Simulation summary

| Formula | Symmetry | Case | Functional | Average in-plane true stress at 0.8% biaxial strain [GPa] | Average in-plane true stress at 2% biaxial strain [GPa] | Average in-plane true stress at 4% biaxial strain [GPa] | Average in-plane true stress at 6% biaxial strain [GPa] | Average in-plane true stress at 8% biaxial strain [GPa] |
|---|---|---|---|---|---|---|---|---|
| RuAl | Pm-3m | in biaxial tension in (111), equal strains in the plane, free along its normal | PBEsol | 3.47 | 8.34 | 15.5 | 21.5 | 26.3 |